r2SCAN run on SrGa2B2O7 (space group Cmcm), at 300 K finished: heat-capacity-weighted anharmonic linewidth-to-frequency ratio in percent = 2.5
r2SCAN run on Pb₈Zn(BO₃)₆ (space group R3̄), evaluated at temperature T = 300 K finished: heat-capacity-weighted anharmonic linewidth-to-frequency ratio in percent = 6.1
r2SCAN run on K₃Tm(PO₄)₂ (space group P2₁/m), evaluated at temperature T = 300 K finished: heat-capacity-weighted anharmonic linewidth-to-frequency ratio in percent = 2.8
r2SCAN+U run on LiMn(SO4)(OH) (space group P21/c), at 300 K finished: heat-capacity-weighted anharmonic linewidth-to-frequency ratio in percent = 2.5
r2SCAN run on K₃Tb(PO₄)₂ (space group P2₁/m), evaluated at temperature T = 300 K finished: heat-capacity-weighted anharmonic linewidth-to-frequency ratio in percent = 2.6
r2SCAN run on spodumene (LiAlSi₂O₆), evaluated at temperature T = 300 K finished: heat-capacity-weighted anharmonic linewidth-to-frequency ratio in percent = 3.8
r2SCAN run on CdSeO₄·H₂O (space group P2₁/c), evaluated at temperature T = 300 K finished: heat-capacity-weighted anharmonic linewidth-to-frequency ratio in percent = 3.3
r2SCAN run on K3Ho(PO4)2 (space group P21/m), at 300 K finished: heat-capacity-weighted anharmonic linewidth-to-frequency ratio in percent = 2.5